r²SCAN gives Li₃GaP₂ (Ibam, #72) a mean atoms-in-molecules (AIM) charge on Li of 0.88 e, a mean atoms-in-molecules (AIM) charge on Ga of 0.70 e and a mean atoms-in-molecules (AIM) charge on P of -1.67 e.

r2SCAN+U predicts that K₉Fe₂O₇ (P2₁3, #198) has a mean atoms-in-molecules (AIM) charge on K of 0.80 e, a mean atoms-in-molecules (AIM) charge on Fe of 1.39 e and a mean atoms-in-molecules (AIM) charge on O of -1.42 e.

r²SCAN predicts that CoNi2InB (P4/mmm) has a mean atoms-in-molecules (AIM) charge on Co of 0.03 e, a mean atoms-in-molecules (AIM) charge on Ni of -0.09 e, a mean atoms-in-molecules (AIM) charge on In of 0.59 e and a mean atoms-in-molecules (AIM) charge on B of -0.44 e.

r²SCAN predicts that SrB2S4 (Cccm) has a mean atoms-in-molecules (AIM) charge on Sr of 1.58 e, a mean atoms-in-molecules (AIM) charge on B of 1.64 e and a mean atoms-in-molecules (AIM) charge on S of -1.21 e.

r²SCAN predicts that Zr6Co5Ni (Immm) has a mean atoms-in-molecules (AIM) charge on Zr of 1.34 e, a mean atoms-in-molecules (AIM) charge on Co of -1.34 e and a mean atoms-in-molecules (AIM) charge on Ni of -1.38 e.

r2SCAN+rVV10 predicts that NiN2Se2 (C2/m) has a mean atoms-in-molecules (AIM) charge on Ni of 0.51 e, a mean atoms-in-molecules (AIM) charge on N of -0.01 e and a mean atoms-in-molecules (AIM) charge on Se of -0.24 e.

r²SCAN gives YPdTl (P-62m) a mean atoms-in-molecules (AIM) charge on Y of 1.70 e, a mean atoms-in-molecules (AIM) charge on Pd of -1.16 e and a mean atoms-in-molecules (AIM) charge on Tl of -0.54 e.

r2SCAN+rVV10 predicts that Ag₅Cl₇ (P1̄, #2) has a mean atoms-in-molecules (AIM) charge on Ag of 0.73 e and a mean atoms-in-molecules (AIM) charge on Cl of -0.52 e.

r2SCAN+rVV10 gives C₁₁H₈F₇N₂O₃PS (Pc, #7) a mean atoms-in-molecules (AIM) charge on C of 0.35 e, a mean atoms-in-molecules (AIM) charge on H of 0.15 e, a mean atoms-in-molecules (AIM) charge on P of 3.76 e, a mean atoms-in-molecules (AIM) charge on O of -1.40 e, a mean atoms-in-molecules (AIM) charge on N of -1.42 e and a mean atoms-in-molecules (AIM) charge on S of 3.51 e.

r²SCAN gives Ti3InCN (P-3m1) a mean atoms-in-molecules (AIM) charge on Ti of 1.56 e, a mean atoms-in-molecules (AIM) charge on In of -0.83 e, a mean atoms-in-molecules (AIM) charge on C of -1.98 e and a mean atoms-in-molecules (AIM) charge on N of -1.89 e.

r²SCAN gives NaBaCrH₆ (F4̄3m, #216) a mean atoms-in-molecules (AIM) charge on Na of 0.88 e, a mean atoms-in-molecules (AIM) charge on Ba of 1.47 e, a mean atoms-in-molecules (AIM) charge on Cr of 1.20 e and a mean atoms-in-molecules (AIM) charge on H of -0.59 e.

r²SCAN gives Sr₃Co(CN)₃ (P6₃/m, #176) a mean atoms-in-molecules (AIM) charge on Sr of 1.53 e, a mean atoms-in-molecules (AIM) charge on Co of 0.01 e, a mean atoms-in-molecules (AIM) charge on C of 0.16 e and a mean atoms-in-molecules (AIM) charge on N of -1.69 e.

r²SCAN predicts that MgNb2Ir2 (P4/mbm) has a mean atoms-in-molecules (AIM) charge on Nb of 1.19 e and a mean atoms-in-molecules (AIM) charge on Ir of -1.87 e.

r²SCAN gives Ba₂Sr₆Ca₃ (Immm, #71) a mean atoms-in-molecules (AIM) charge on Ba of 0.61 e, a mean atoms-in-molecules (AIM) charge on Sr of 0.38 e and a mean atoms-in-molecules (AIM) charge on Ca of -1.16 e.

r²SCAN predicts that Hf₂Co₂PdAl₅ (P4/mbm, #127) has a mean atoms-in-molecules (AIM) charge on Hf of 1.43 e, a mean atoms-in-molecules (AIM) charge on Co of -3.13 e, a mean atoms-in-molecules (AIM) charge on Pd of -1.49 e and a mean atoms-in-molecules (AIM) charge on Al of 0.98 e.

r²SCAN predicts that PdZn₂Al (P6₃/mmc, #194) has a mean atoms-in-molecules (AIM) charge on Pd of -1.99 e, a mean atoms-in-molecules (AIM) charge on Zn of 0.17 e and a mean atoms-in-molecules (AIM) charge on Al of 1.64 e.

r²SCAN predicts that Ca3Pd8Ag (R3m) has a mean atoms-in-molecules (AIM) charge on Ca of 1.40 e, a mean atoms-in-molecules (AIM) charge on Pd of -0.52 e and a mean atoms-in-molecules (AIM) charge on Ag of -0.01 e.

r²SCAN predicts that Sc6Ag5 (Immm) has a mean atoms-in-molecules (AIM) charge on Sc of 1.47 e and a mean atoms-in-molecules (AIM) charge on Ag of -1.77 e.

r²SCAN predicts that EuRuGa (P4/nmm) has a mean atoms-in-molecules (AIM) charge on Eu of 1.19 e, a mean atoms-in-molecules (AIM) charge on Ru of -0.87 e and a mean atoms-in-molecules (AIM) charge on Ga of -0.32 e.

r2SCAN+U+rVV10 predicts that KMn₂InBr₆ (C2/c, #15) has a mean atoms-in-molecules (AIM) charge on K of 0.85 e, a mean atoms-in-molecules (AIM) charge on Mn of 1.32 e, a mean atoms-in-molecules (AIM) charge on In of 0.74 e and a mean atoms-in-molecules (AIM) charge on Br of -0.71 e.

r²SCAN gives SrYIn₂ (P4/mmm, #123) a mean atoms-in-molecules (AIM) charge on Sr of 1.24 e, a mean atoms-in-molecules (AIM) charge on Y of 1.47 e and a mean atoms-in-molecules (AIM) charge on In of -1.35 e.

r²SCAN gives PrCuAl₃ (I4mm, #107) a mean atoms-in-molecules (AIM) charge on Pr of 1.37 e, a mean atoms-in-molecules (AIM) charge on Cu of -2.33 e and a mean atoms-in-molecules (AIM) charge on Al of 0.32 e.

r2SCAN+U gives MgCr4O8 (R-3m) a mean atoms-in-molecules (AIM) charge on Mg of 1.76 e, a mean atoms-in-molecules (AIM) charge on Cr of 1.95 e and a mean atoms-in-molecules (AIM) charge on O of -1.20 e.

r²SCAN gives CdPtPuO₆ (P3̄1c, #163) a mean atoms-in-molecules (AIM) charge on Cd of 1.44 e, a mean atoms-in-molecules (AIM) charge on Pt of 1.64 e, a mean atoms-in-molecules (AIM) charge on Pu of 2.62 e and a mean atoms-in-molecules (AIM) charge on O of -0.95 e.

r²SCAN gives LaPt₂Zn₅ (Immm, #71) a mean atoms-in-molecules (AIM) charge on La of 1.63 e, a mean atoms-in-molecules (AIM) charge on Pt of -1.32 e and a mean atoms-in-molecules (AIM) charge on Zn of 0.20 e.

r2SCAN+U+rVV10 predicts that CaFe2Cl8 (C2/c) has a mean atoms-in-molecules (AIM) charge on Ca of 1.61 e, a mean atoms-in-molecules (AIM) charge on Fe of 1.61 e and a mean atoms-in-molecules (AIM) charge on Cl of -0.60 e.

r²SCAN predicts that LaNiPdGa (P-6m2) has a mean atoms-in-molecules (AIM) charge on La of 1.49 e, a mean atoms-in-molecules (AIM) charge on Ni of -0.55 e, a mean atoms-in-molecules (AIM) charge on Pd of -0.94 e and a mean atoms-in-molecules (AIM) charge on Ga of 0.00 e.

r²SCAN predicts that Ca₄ReN₅ (I4, #79) has a mean atoms-in-molecules (AIM) charge on Ca of 1.45 e, a mean atoms-in-molecules (AIM) charge on Re of 2.27 e and a mean atoms-in-molecules (AIM) charge on N of -1.61 e.

r2SCAN+rVV10 predicts that calcium chlorite (Ccce, #68) has a mean atoms-in-molecules (AIM) charge on Ca of 1.65 e, a mean atoms-in-molecules (AIM) charge on Cl of 1.02 e and a mean atoms-in-molecules (AIM) charge on O of -0.92 e.

r2SCAN+rVV10 predicts that CsUSe₃ (Pm3̄m, #221) has a mean atoms-in-molecules (AIM) charge on Cs of 0.81 e, a mean atoms-in-molecules (AIM) charge on U of 2.00 e and a mean atoms-in-molecules (AIM) charge on Se of -0.93 e.

r2SCAN+U gives SrV10O15 (Cmce) a mean atoms-in-molecules (AIM) charge on Sr of 1.71 e, a mean atoms-in-molecules (AIM) charge on V of 1.84 e and a mean atoms-in-molecules (AIM) charge on O of -1.34 e.

r2SCAN+rVV10 gives caesium tetrachlorogallate (Pnma, #62) a mean atoms-in-molecules (AIM) charge on Cs of 0.90 e, a mean atoms-in-molecules (AIM) charge on Ga of 1.65 e and a mean atoms-in-molecules (AIM) charge on Cl of -0.64 e.